{"formula": "Ba4AsPO", "sg": "Cmcm", "xc": "r2SCAN+rVV10", "DOS effective mass md* of the conduction band [m_e]": 0.33, "electron effective density of states (Nc) at 300 K [per cm³]": 4.8e+18, "energy distance from the lowest conduction band to the next [eV]": 0.54, "mh* [m_e]": 0.49, "mdh* [m_e]": 1.0, "effective density of states for holes at T = 300 K [per cm³]": 2.7e+19}
{"formula": "NdLaN2", "sg": "R-3m", "xc": "r2SCAN", "DOS effective mass md* of the conduction band [m_e]": 0.54, "electron effective density of states (Nc) at 300 K [per cm³]": 9.9e+18, "energy distance from the lowest conduction band to the next [eV]": 3.73, "mh* [m_e]": 0.37, "mdh* [m_e]": 1.6, "effective density of states for holes at T = 300 K [per cm³]": 5e+19}
{"formula": "Al2FeCa2HSi4BO16", "sg": "P-1", "xc": "r2SCAN+U", "DOS effective mass md* of the conduction band [m_e]": 5.9, "electron effective density of states (Nc) at 300 K [per cm³]": 3.6e+20, "spacing of the two lowest conduction bands in the spin channel of the CBM [eV]": 0.02, "exchange splitting between the conduction band minima of the two spin channels [eV]": 0.47, "mdh* [m_e]": 21, "effective density of states for holes at T = 300 K [per cm³]": 2.5e+21}
{"formula": "In2CdSe3S", "sg": "P1", "xc": "r2SCAN+rVV10", "DOS effective mass md* of the conduction band [m_e]": 0.16, "electron effective density of states (Nc) at 300 K [per cm³]": 1.6e+18, "energy distance from the lowest conduction band to the next [eV]": 1.71, "mh* [m_e]": 0.85, "mdh* [m_e]": 1.8, "effective density of states for holes at T = 300 K [per cm³]": 6e+19}